Simulation summary

We ran r²SCAN+rVV10 on ScSe (space group P63/mmc) and found that its computed bandgap is 0.00 eV.